Calculations on the (11-20) surface of Mg2Zn3S3Te2 in R3m (8.2 Å film) with HSE yield a surface formation energy of 0.3 J m-2. Calculations on a neutral La vacancy (site 1 of 3) in SrLa3Ti4O12 in Pmm2 (40-atom cell) with r²SCAN yield an average displacement of first-nearest-neighbor atoms away from the defect site of 0.203 angstrom and a displacement d_max of the most displaced host atom of 0.217 angstrom.